PBEsol on r2SCAN geometries predicts that the I1 stacking fault on (0001) in CdS (space group P63mc) (under 3% compressive strain along the plane's normal, counting the work against that constant stress) has a change in electron potential energy across the fault in the direction of the cation face of -0.049 eV.
HSE06 on r2SCAN geometries predicts that the double Shockley stacking fault (5,1) on (0001) in hexagonal SiC (space group P63mc) (6H polytype, Zhdanov notation read towards the Si face) has a change in electron potential energy across the fault in the direction of the cation face of -0.006 eV.
PBEsol on r2SCAN geometries predicts that the coherent twin boundary on (111) in cubic indium phosphide InP (space group F-43m) (rotation twin, stretched equally by 2% along both in-plane directions) has a change in electron potential energy across the fault in the direction of the cation face of 0.022 eV.
LDA on r2SCAN geometries gives the coherent twin boundary on (111) in cubic zinc selenide ZnSe (space group F-43m) (rotation twin, stretched equally by 2% along both in-plane directions) a change in electron potential energy across the fault in the direction of the cation face of 0.010 eV.
LDA on r2SCAN geometries gives the coherent twin boundary on (111) in cubic zinc telluride ZnTe (space group F-43m) (rotational twin) a change in electron potential energy across the fault in the direction of the cation face of -0.014 eV.
LDA on r2SCAN geometries gives the intrinsic stacking fault on (111) in cubic cadmium telluride CdTe (space group F-43m) (ε∥ = +2% (biaxial, in-plane, tension positive)) a change in electron potential energy across the fault in the direction of the cation face of 0.019 eV.
PBEsol on r2SCAN geometries gives the inclusion of four hexagonally stacked layers on (111) in cubic beryllium telluride BeTe (space group F-43m) (both interfaces combined) a change in electron potential energy across the fault in the direction of the cation face of -0.094 eV.
LDA on r2SCAN geometries predicts that the twin lamella three spacings thick on (111) in cubic gallium nitride GaN (space group F-43m) (both interfaces combined) has a change in electron potential energy across the fault in the direction of the cation face of 0.160 eV.
HSE06 on r2SCAN geometries predicts that the coherent twin boundary on (111) in cubic BAs (space group F-43m) (rotation twin, 3% tensile strain normal to the plane, including the work done against that constant stress) has a change in electron potential energy across the fault in the direction of the cation face of -0.020 eV.
LDA on r2SCAN geometries gives the intrinsic stacking fault on (111) in cubic cadmium selenide CdSe (space group F-43m) a change in electron potential energy across the fault in the direction of the cation face of 0.039 eV.
HSE06 on r2SCAN geometries predicts that the I1 stacking fault on (0001) in hexagonal gallium arsenide GaAs (space group P63mc) has a change in electron potential energy across the fault in the direction of the cation face of -0.002 eV.
LDA on r2SCAN geometries predicts that the twin lamella three spacings thick on (111) in GaP (space group F-43m) (both faces together) has a change in electron potential energy across the fault in the direction of the cation face of -0.020 eV.
HSE06 on r2SCAN geometries predicts that the intrinsic stacking fault on (111) in cubic gallium antimonide GaSb (space group F-43m) (3% out-of-plane tensile strain, with work against the resulting constant stress counted in the energy) has a change in electron potential energy across the fault in the direction of the cation face of -0.016 eV.
HSE06 on r2SCAN geometries predicts that the I1 stacking fault on (0001) in hexagonal aluminum nitride AlN (space group P63mc) (ε∥ = +2% (biaxial, in-plane, tension positive)) has a change in electron potential energy across the fault in the direction of the cation face of -0.366 eV.
PBEsol on r2SCAN geometries predicts that the I2 stacking fault on (0001) in BeO (space group P63mc) (under 2% compressive biaxial strain in the plane) has a change in electron potential energy across the fault in the direction of the cation face of -0.209 eV.
LDA on r2SCAN geometries gives the I1 stacking fault on (0001) in hexagonal zinc oxide ZnO (space group P63mc) a change in electron potential energy across the fault in the direction of the cation face of -0.072 eV.